Task: estimate the PBEsol+DMFT at 600 K with a fixed double counting result for full-Heusler ScCo2Si (double counting: fixed, bands: pbesol, kelvin: 600).
Answer: proportion of states on the magnetic ions at the poorer edge of the DMFT band gap, defined as 0 if the gap is absent or set by a broad band 0.00 %